Computed values

Calculations on a single Ta adatom on Ru(0001) with transition-state theory on RPBE with r2SCAN+rVV10's prefactor (remark: the same calculation in r2SCAN+rVV10 missed its lab check on barriers) yield a single-path hopping rate in the most favourable direction at 25 °C of 5700 s⁻¹, a single-path hopping rate in the most favourable direction at 100 °C of 300000 s⁻¹, a single-path hopping rate in the most favourable direction at 250 °C of 2.7e+07 s⁻¹ and a single-path hopping rate in the most favourable direction at 400 °C of 3.4e+08 s⁻¹.
Calculations on a single B adatom on Cu(111) with transition-state theory on RPBE with r2SCAN+rVV10's prefactor (remark: the same calculation in r2SCAN+rVV10 missed its lab check on barriers; only a scale, as the barrier is under 3 kT) yield a single-path hopping rate in the most favourable direction at 100 °C of 5.5e+11 s⁻¹, a single-path hopping rate in the most favourable direction at 250 °C of 1.2e+12 s⁻¹ and a single-path hopping rate in the most favourable direction at 400 °C of 1.8e+12 s⁻¹.
With transition-state theory on RPBE with r2SCAN+rVV10's prefactor, we obtain for a single W atom adsorbed on Mo(110) with 1/4 of the top-layer Mo atoms replaced by W (remark: not checked against measurements; the added element's arrangement is assumed) a single-path hopping rate in the most favourable direction at 25 °C of 0.28 s⁻¹, a single-path hopping rate in the most favourable direction at 100 °C of 100 s⁻¹, a single-path hopping rate in the most favourable direction at 250 °C of 83000 s⁻¹ and a single-path hopping rate in the most favourable direction at 400 °C of 3.4e+06 s⁻¹.